- tetragonal Rh3TlAl2 (P4/mmm): DFT-PBEsol net spin moment 0.00 μB/atom
- rhombohedral MnFe3Co4 (R-3m): DFT-r2SCAN average energy of a set of vacancies 2.18 eV